compound & case & theory & remark & E$_{seg}$,min (from a substitutional site in bulk CuAl$_{2}$, negative if bound) [eV] \\
\hline
Sn substituting for Cu at the coincidence interface of Al-terminated θ-CuAl2(001) with TiN(001) & one solute atom per 0.72 nm², matched at 1:4 surface cells, rotated by 0°, TiN strained by 0.3% and 0.3% & DFT (r2SCAN) & not checked against measurements; an idealized interface, with no sites tried inside the TiN; the solute relaxes over 1 Å off that site & -0.05 \\